Simulation summary

wurtzite cadmium selenide, biaxially strained by +0.8% in the (11-20) plane by DFT-PBEsol (remark: without LO-TO splitting) => highest phonon wavenumber at q = 0 (without LO–TO splitting) 182 cm-1
AcScTeO6 in P312, +2% uniaxial strain along [0001], other dimensions held by DFT-HSE06 (remark: without LO-TO splitting) => highest phonon wavenumber at q = 0 (without LO–TO splitting) 708 cm-1
tetragonal In5AlAs6 in P-4m2, no. 115 by PET-OMat-S (machine-learned potential) (remark: without LO-TO splitting) => highest phonon wavenumber at q = 0 (without LO–TO splitting) 328 cm-1
tetragonal InSn in P4/mmm, no. 123, [100] axis strained by +2%, remaining dimensions unchanged by DFT-r2SCAN (remark: without LO-TO splitting) => highest phonon wavenumber at q = 0 (without LO–TO splitting) 76 cm-1
tetragonal ordered Cd0.5Zn0.5GeBi2 in I-4, no. 82 by DFT-r2SCAN (remark: without LO-TO splitting) => highest phonon wavenumber at q = 0 (without LO–TO splitting) 187 cm-1
BaAu2B2 in I4/mmm by DFT-PBEsol (remark: without LO-TO splitting) => highest phonon wavenumber at q = 0 (without LO–TO splitting) 438 cm-1
trigonal NaLiGeF6 in P312, no. 149 by PET-MAD-S 1.6 (machine-learned potential) (remark: without LO-TO splitting) => highest phonon wavenumber at q = 0 (without LO–TO splitting) 603 cm-1
rhombohedral Zn7STe6 in R-3m, no. 166 by DFT-r2SCAN (remark: without LO-TO splitting) => highest phonon wavenumber at q = 0 (without LO–TO splitting) 195 cm-1